Computed values

compound, symmetry, system, theory, remark, result
RbH₂SeI, "Pmma, no. 51", "Na replacing Rb, 1 of 8 replaced", LDA, doubtful: it includes the strain energy of another functional's geometry, substitution energy 0.7 eV
GST124, "Pbam, no. 55", "2D slab, N = 2 layers", r2SCAN+rVV10, -, cleavage energy 0.4 J/m²
rhombohedral chromium(III) chloride, -, "2D slab, number of layers: 1", rev-vdW-DF2+SOC, -, "largest spin moment on one atom 2.843 μB; largest orbital moment on one atom, in size 0.021 μB"
Cr₂MoNbC₂, "P4mm, no. 99", -, PBEsol, -, lowest optical phonon at the zone centre (negative if imaginary) 161.4 cm⁻¹